DFT results

Q: What does DFT (r2SCAN) give for a Moᵢ center in anosovite-type tantalum(V) nitride?
A: The Bader charge of the Mo atom (defect charge +6) is 2.29 e, the Bader charge of the Mo atom (defect charge +5) is 2.08 e, the Bader charge of the Mo atom (defect charge +4) is 1.91 e, the Bader charge of the Mo atom (defect charge +2) is 1.48 e and the Bader charge of the Mo atom (defect charge 0) is 1.13 e.

Q: What does r2SCAN+rVV10 on rescaled r2SCAN geometries give for the V_N–S complex in cubic titanium nitride in Fm3̄m (remark: not checked against measurements; the small cell strains the interstitial, raising its energy)?
A: The log10 of the vacancies per host atom needed to trap half of the S (100 °C) is -96.0, the log10 of the vacancies per host atom needed to trap half of the S (400 °C) is -52.9 and the log10 of the vacancies per host atom needed to trap half of the S (800 °C) is -32.9.

Task: estimate the ωB97M-V/SMD//B3LYP-D4 with no outer waters result for the aqueous conversion of [Cu(OH)3(H2O)] (square planar, singlet) to [CuO(OH)(H2O)3] (square pyramidal, triplet) (balanced by liquid water) (remark: not checked against measurements).
Answer: standard Gibbs energy change at 25 °C 24.8 kJ/mol

Q: What does PBE0-D3(BJ) give for the gas-phase reaction RhF → Rh + F (remark: spin-orbit coupling is treated only roughly)?
A: The Rh-F distance to the leaving ligand in the reactant is 1.936 Å, the total Wiberg-Mayer bond order to the leaving ligand is 0.60, the relaxed force constant of the bond that breaks is 281 N/m, the Bader charge on the leaving ligand in the reactant is -0.67 e and the electronic dissociation energy to unrelaxed fragments is 407 kJ/mol.

Q: What does DFT (r2SCAN) give for In replacing C at the coherent twin interface with (111) twin plane in cubic carbon in Fd3̄m (defect charge of -1) (remark: not checked against measurements)?
A: The segregation energy (on the site nearest the fault plane, negative if bound) is -0.517 eV.

Task: estimate the transition-state theory on HSE06-D3(BJ)//r2SCAN+rVV10 result for the reaction N-Ta(NtBu)(NEt2)2* + NH3 → N-Ta(NtBu)(NH2)(NEt2)* + HNEt2 (co-reactant's ligand exchange; following N-H* + Ta(NtBu)(NEt2)3 → N-Ta(NtBu)(NEt2)2* + HNEt2; the grafted Ta is bonded to one NH of the surface) on β-Si₃N₄(0001) bearing 6.0 NH₂ groups and 6.0 NH groups per nm² (periodic surface cell, 1.50 nm²) (remark: r2SCAN+rVV10 missed its lab check on barriers).
Answer: log10 of the rate constant of crossing the barrier in s⁻¹ (from the adsorbed state, 300 °C) 5.1 and log10 of the rate constant of crossing the barrier in s⁻¹ (from the adsorbed state, 400 °C) 6.4

Task: estimate the DFT (r2SCAN) result for manganese segregated at the Cu(111)∥Al-terminated wz-AlN(0001) coincidence interface (0.72 nm² of interface per solute atom, surface cell ratio 13:9, relative rotation 13.9°, residual AlN strain -2.2% / -2.2%) (remark: not checked against measurements; an idealized interface, with no sites tried inside the AlN).
Answer: segregation energy from a substitutional site in bulk Cu (negative if bound) (most stable site) -0.08 eV

Q: What does HISS give for V_O + H near the interface of a-Al₂O₃ on a-InGaZnO₄ (0.7 Å deep in a-InGaZnO₄, measured from interface 2) (remark: one site in one model; the glass itself may hold the carrier; the passivant doesn't stay bonded at the defect; an unsure charge correction; the same calculation in HSE06 missed its lab check)?
A: The transition level above valence band of amorphous InGaZnO4 (+3/+1) is 3.39 eV.

Q: What does r2SCAN+rVV10 give for the band of the torsion of CH3 bonded to N (mixed with the skeletal bend at Hf bonded to three N and Si; motion of the slab's own bonds; 4 modes per cell) at the reacting site after the step Si-H* + Hf(NMe2)4 → Si-Hf(NMe2)3* + HNMe2 on H:Si₀.₅Ge₀.₅(100)-2×1 with both atoms of every dimer singly H-terminated (supercell cross-section 1.2 nm²) (remark: one random arrangement of the alloy; the product may have lower forms)?
A: The share of the named motion in the band is 47 %.

Q: What does rev-vdW-DF2 give for H₂(ads) on O-precovered Ru(101̄5) with an O areal density of 8.9 × 10^14 cm⁻² (cell cross-section 1.35 nm^2) (remark: this method missed its lab check on clean surfaces; it may split as it lands; the search may have missed a lower arrangement of the layer)?
A: The change in adsorption energy from the clean surface (positive if weaker) is 0.40 eV.

Task: estimate the rev-vdW-DF2//r2SCAN+rVV10 result for tetrakis(dimethylamido)zirconium adsorbed on amorphous Al₂O₃ film surface with an areal OH density of 7.2/nm² (simulation cell cross-section 1.11 nm²) (remark: not checked against measurements; crowded by its periodic images; includes a surface proton's move; one patch of a glass that a learned potential made; the slab has a lower form).
Answer: molecular adsorption energy (negative if bound) -1.84 eV

Task: estimate the HSE06 on r2SCAN geometries result for a Ga atom (bonded to 4 O; 3.78 Å from the defect) at an O vacancy holding two H (charge 0; as two H on metals; the missing O was bonded to 3 Zn; nearest metals Zn at 1.6 Å, Zn at 2.1 Å, Zn at 2.3 Å, Zn at 3.1 Å and In at 3.7 Å) in a-InGaZnO₄ cooled at a rate of 270 × 10¹² K/s (remark: such values missed their lab check; a learned potential made the glass).
Answer: quadrupole coupling C_Q of ⁷¹Ga 27.8 MHz

Q: What does DFT (LDA) give for anatase TiO2 with 1 Sr for Ti and 2 Ta for Ti in 16 formula units (lowest arrangement found, stress-free, space group C2, the ideal anatase cell's axes a ≤ b) (remark: not checked against measurements)?
A: The lattice constant a is 3.759 Å, the lattice constant b is 3.759 Å, the lattice constant c is 10.040 Å, the volume per formula unit is 35.46 Å³ and the largest deviation of a cell angle from 90° is 0.4 degrees.

Task: estimate the r2SCAN with semicore states result for a Zn atom (bonded to 4 O at 1.94 to 2.03 Å) (the higher in coupling of 2 such) in amorphous In-Zn-O with In:Zn = 1:3 (melt-quench model no. 1, without defects) (remark: such values missed their lab check; a learned potential made the glass).
Answer: quadrupole coupling C_Q of ⁶⁷Zn 21.6 MHz

Task: estimate the CCSD(T)//ωB97X-D3(BJ) result for dissociative ionization of gas-phase LaCl₂(SH) by electron impact to give LaCl(SH)⁺ + Cl + 2e⁻ (remark: not checked against measurements).
Answer: thermochemical threshold energy at 0 K 11.06 eV

Task: estimate the scalar-relativistic CCSD(T) result for a two-atom system of uncharged Li and Sr in free space (lowest state found, E(AB) − E(A) − E(B)) (remark: not checked against measurements; less sure, as one determinant describes the pair poorly).
Answer: interaction energy (1.3 Å apart) 13.20 eV, interaction energy (1.4 Å apart) 9.699 eV, interaction energy (1.5 Å apart) 7.317 eV and interaction energy (1.6 Å apart) 5.675 eV